Computed values

Formula  Symmetry  Method  Result
monoclinic Sr2GeS4  P21, monoclinic  r²SCAN+rVV10  change of the mean refractive index with pressure 23.10 10⁻³ per GPa; largest stress-optic coefficient 13.32 per TPa; largest acousto-optic figure of merit for longitudinal sound 27.71 10⁻¹⁵ s³/kg; largest Brillouin figure n⁷p²/ρv 618 10⁻⁹ m² s/kg
trigonal molybdenum sulfide selenide  P-3m1, trigonal  HSE06  theoretical least direct gap 1.99 eV
hexagonal cesium magnesium bromide  P63/mmc, hexagonal  r²SCAN+rVV10  highest vibration at Γ, without the longitudinal shift 335 cm⁻¹; strongest Raman line between 120 and 400 cm⁻¹ 160 cm⁻¹; scattering efficiency of the strongest Raman line between 120 and 400 cm⁻¹ 102.2 10⁻⁹ per cm and steradian; scattering efficiency of all the Raman lines between 120 and 400 cm⁻¹, longitudinal ones aside 102.2 10⁻⁹ per cm and steradian; share of the strongest Raman line between 120 and 400 cm⁻¹ in the spectrum's area 66 %
rhombohedral LiMgCuBe3  R3m, rhombohedral  r2SCAN  net magnetic moment 0.00 μB per atom
hexagonal potassium peroxide  P-62m, hexagonal  r2SCAN  electronic permittivity by r2SCAN 2.46
tetragonal TaOs4  I4/m, tetragonal  r2SCAN  volume 14.8 Å³ per atom
Tl2Al2Sb2O7  P-3m1  HSE06  theoretical band gap 4.08 eV
Ca2PdIn  P4/mmm  r2SCAN  volume 24.8 Å³ per atom